First-principles data

An In atom (neighbours O at 2.11, 2.15, 2.18, 2.29 and 2.55 Å; nearest metal In at 2.83 Å; 4.73 Å from the defect) with the most spin in its sphere at an O vacancy holding one H (charge 0; as H on metal; the missing O was bonded to 1 In, 1 Ga and 1 Zn; nearest metals Zn at 1.4 Å, Ga at 2.0 Å, In at 3.0 Å, In at 3.2 Å and Ga at 3.3 Å) in a-InGaZnO₄ (cooling rate 270 K/ps) was studied in r2SCAN meta-GGA (remark: not checked against measurements; a learned potential made the glass; it may ionize in a larger cell; this method's Ga and In couplings were 30 to 70% too small in two measured radicals; the isotropic part lacks core polarization; this form is never the stable one in HSE06), where its isotropic ¹¹⁵In hyperfine coupling equals 3117 MHz, its principal ¹¹⁵In hyperfine value (smallest in size) equals 3044 MHz, its principal ¹¹⁵In hyperfine value (middle in size) equals 3049 MHz and its principal ¹¹⁵In hyperfine value (largest in size) equals 3259 MHz.